First-principles data

* a-InGaZnO₄, O atom (bonded to 2 In and 1 Zn at 1.94 to 2.17 Å), pristine, quenched model 1: r²SCAN (remark: such values missed their lab check; a learned potential made the glass) ¹⁷O quadrupolar coupling constant C_Q 4.59 MHz, EFG asymmetry parameter η 0.30